DFT results

At the PBE0-D3(BJ) level, the gas-phase reaction NbF4(OH) → NbF4 + OH shows a length of the Nb-O bond to the dissociating ligand before dissociation of 1.862 Å, a total Wiberg-Mayer bond order to the dissociating ligand of 1.06, a relaxed force constant of the bond that breaks of 388 N/m, a QTAIM charge of the leaving ligand in the reactant of -0.51 e and an electronic dissociation energy to unrelaxed fragments of 487 kJ/mol.
According to PBE0-D3(BJ), the gas-phase reaction Nb(OiPr)5 → Nb(OiPr)4 + OiPr has a length of the Nb-O bond to the dissociating ligand before dissociation of 1.918 Å, a total Wiberg-Mayer bond order to the dissociating ligand of 0.87, a relaxed force constant of the bond that breaks of 294 N/m, a QTAIM charge of the leaving ligand in the reactant of -0.59 e and an electronic dissociation energy to unrelaxed fragments of 453 kJ/mol.